When hcp Ru(11-20) roughened by 0.75 monolayer of its own atoms on random lattice sites (averaged over 2 independent structures, in-plane cell area 80 Å²) is calculated with r²SCAN (remark: not checked against measurements), the share of surface-reflected electrons that conserve k∥ is 0.52 and the interband reflection probability of electrons is 0.55.
When fcc Ir(100) surface with one Al adatom per surface cell (slab cell with in-plane area A = 118 Å^2) is calculated with r²SCAN (remark: not checked against measurements), the share of surface-reflected electrons that conserve k∥ is 0.80 and the interband reflection probability of electrons is 0.23.
We ran r²SCAN on bcc W(110) with 7.9 F atoms per nm², deposited at random and annealed (mean of 2 samples, 114 Å² surface cell) (remark: not checked against measurements) and found that its share of surface-reflected electrons that conserve k∥ is 0.55 and its interband reflection probability of electrons is 0.27.
We ran r²SCAN on Pd/Si-terminated Fe2P-type Pd2Si(0001) with one adsorbed N atom per cell (cut with its top layer 1.75 Å above the next (Pd/Si) layer, termination variant 1, 145 Å² surface cell) (remark: not checked against measurements) and found that its share of surface-reflected electrons that conserve k∥ is 0.69 and its interband reflection probability of electrons is 0.29.
We ran r²SCAN on thin Ru layer, melted and quenched, on top of an fcc-Cu(111) surface (30 atoms/nm² layer, averaged over 2 samples, 89 Å² surface cell) (remark: not checked against measurements; a learned potential made the layer; so thin a layer can crystallize, which makes the result depend on the cell) and found that its share of surface-reflected electrons that conserve k∥ is 0.33 and its interband reflection probability of electrons is 0.00.
We ran r²SCAN on CsCl-type IrAl(110) under a thin melt-quenched SiO2 layer deposited with about 4 extra O atoms per nm² (41 atoms/nm² layer, averaged over 2 samples, 101 Å² surface cell) (remark: not checked against measurements; a learned potential made the layer; a wider cell would probably scatter more) and found that its share of surface-reflected electrons that conserve k∥ is 0.76 and its interband reflection probability of electrons is 0.14.
When a smooth, adsorbate-free (111)-oriented BCC Mo surface (slab cell with in-plane area A = 155 Å^2) is calculated with r²SCAN (remark: not checked against measurements), the share of surface-reflected electrons that conserve k∥ is 1 and the interband reflection probability of electrons is 0.46.
We ran r²SCAN on Mo/Si-terminated A15 Mo3Si(100) with 8.4 O atoms per nm², deposited at random and annealed (averaged over 2 independent structures, in-plane cell area 95 Å²) (remark: not checked against measurements) and found that its share of surface-reflected electrons that conserve k∥ is 0.48 and its interband reflection probability of electrons is 0.58.
We ran r²SCAN on fcc Cu(111) with one adsorbed F atom per cell (89 Å² surface cell) (remark: not checked against measurements) and found that its share of surface-reflected electrons that conserve k∥ is 0.80 and its interband reflection probability of electrons is 0.00.
We ran r²SCAN on fcc Rh(111) with 4.0 × 10¹⁴ Cl atoms/cm², randomly deposited and annealed (averaged over 2 independent structures, in-plane cell area 100 Å²) (remark: not checked against measurements) and found that its share of surface-reflected electrons that conserve k∥ is 0.42 and its interband reflection probability of electrons is 0.49.
We ran r²SCAN on MnP-type NiSi(010) with a thin melt-quenched Ta overlayer (26 atoms/nm² layer, averaged over 2 samples, 114 Å² surface cell) (remark: not checked against measurements; a learned potential made the layer; so thin a layer can crystallize, which makes the result depend on the cell) and found that its share of surface-reflected electrons that conserve k∥ is 0.37 and its interband reflection probability of electrons is 0.59.
We ran r²SCAN on fcc Rh(100) under a thin melt-quenched TaN layer (layer of 43 atoms per nm², mean of 2 samples, 116 Å² surface cell) (remark: not checked against measurements; a learned potential made the layer) and found that its share of surface-reflected electrons that conserve k∥ is 0.45 and its interband reflection probability of electrons is 0.43.
When the (111) surface of L1_2 Al3Li with one Cl adatom per cell (slab cell with in-plane area A = 111 Å^2) is calculated with r²SCAN (remark: not checked against measurements), the share of surface-reflected electrons that conserve k∥ is 0.85 and the interband reflection probability of electrons is 0.38.
When RuAl(110) (CsCl structure type) with a single Ti atom adsorbed per surface supercell (slab cell with in-plane area A = 101 Å^2) is calculated with r²SCAN (remark: not checked against measurements), the share of surface-reflected electrons that conserve k∥ is 0.67 and the interband reflection probability of electrons is 0.32.
We ran r²SCAN on Al-terminated θ-CuAl2(100) under a thin melt-quenched TiN layer (43 atoms/nm² layer, mean of 2 samples, as-cut d12 = 1.09 Å from top layer to next (Al) layer, surface cell 115 Å²) (remark: not checked against measurements; a learned potential made the layer; the bare face reconstructs in this cell; so thin a layer can crystallize, which makes the result depend on the cell) and found that its share of surface-reflected electrons that conserve k∥ is 0.39 and its interband reflection probability of electrons is 0.49.
We ran r²SCAN on RuSi(110) (CsCl structure type) covered by a thin melt-quenched SiO2 overlayer (37 atoms/nm² layer, averaged over 2 samples, 96 Å² surface cell) (remark: not checked against measurements; a learned potential made the layer; a wider cell would probably scatter more) and found that its share of surface-reflected electrons that conserve k∥ is 0.82 and its interband reflection probability of electrons is 0.22.